Computed values

## clean Ru(0001) surface, reaction HfCl4 → HfCl3* + Cl* at a full inhibitor layer of trimethylamine (bound by NMe3 → C3H8N* + ½ H2; 3.2 per nm²), 1.57 nm² surface unit cell
r2SCAN+rVV10 results
remark: the inhibitors move aside, over an unknown barrier
Hf–Cl distance between the reacting atoms in the transition state: 3.03 Å
Hf–Ru distance between the reacting atoms in the transition state: 3.14 Å
Cl–Ru distance between the reacting atoms in the transition state: 2.77 Å

## clean W(110) surface, reaction HfCl4 → HfCl3* + Cl* at a full inhibitor layer of hexafluoroacetylacetone (enol) (bound by Hhfac → C5HO2F6* + ½ H2; 2.0 per nm²), less one molecule per cell,, 1.48 nm² surface unit cell
r2SCAN+rVV10 results
Hf–Cl distance between the reacting atoms in the transition state: 3.34 Å
Cl–W distance between the reacting atoms in the transition state: 2.40 Å